First-principles data

Task: estimate the r2SCAN+rVV10 result for a vacuum-separated HfO₂ (111) slab containing 6 cation layers and constructed from the monoclinic structure (space group P21/c) (bare, doped with 2 Al for Hf and 1 O vacancy per 49 Å² cell, dopants in the second cation layer) (remark: not checked against measurements).
Answer: mean effective coordination number of Al 4.6, mean bond length of Al 1.843 Å, mean Bader charge of Al 2.50 e, shortest distance from Al to Al 3.18 Å, shortest distance from Al to O vacancy 2.66 Å and mean change in the bond vectors far from the dopants 0.01 Å